Computed values

According to LDA, a 2D slab of Pd2MnO6 (P-31m) (2-layer slab) has an ionisation energy of 7.66 eV.
According to PBEsol+D3(BJ), the (101) facet of MgNaSb (P4/nmm) (11.8 Å slab) has an ionisation energy of 4.67 eV.
At the r2SCAN level, the (100) facet of Al2GaP2Sb (I-4m2) (10.0 Å slab) shows an ionisation energy of 5.07 eV.
At the PBEsol level, the (100) surface of AgZnPS4 (I-4) (14.2 Å film) shows an ionisation energy of 6.04 eV.